First-principles data

SevenNet-l3i5 (machine-learned potential) gives Y5ScTa2O14 (C2/m) a formation energy per atom of -3.32 eV atom⁻¹.
optB88-vdW gives tetragonal InSnScC2 (P-4m2, tetragonal) a formation energy per atom of 0.71 eV atom⁻¹.
PBEsol predicts that tetragonal SnScLa (I4/mmm, tetragonal) has a K0 of 59 GPa.
PBEsol gives monoclinic Ga4ScYN6 (Cm, monoclinic) (-0.8% (100) biaxial strain) a CBM effective mass of 0.53 m_0.